First-principles data

formula; system; functional; remark; log10 of the permeability in mol/(m s Pa) (dilute gas, 200 °C, median over 5 cells); log10 of the permeability in mol/(m s Pa) (dilute gas, 400 °C, median over 5 cells); log10 of the permeability in mol/(m s Pa) (dilute gas, 900 °C, median over 5 cells)
a-SiO₂ with a low mass density; one HF molecule; transition-state theory on PBE0-D3(BJ) on r2SCAN+rVV10 geometries; "not checked against measurements; the glass is a bond-switching model; uncertain by an order of magnitude or more; a real film may be far more permeable; in some cells one of the path's saddles is unconfirmed, so the barrier may be too low, or a lower path may be missing"; -12.7; -13.1; -13.3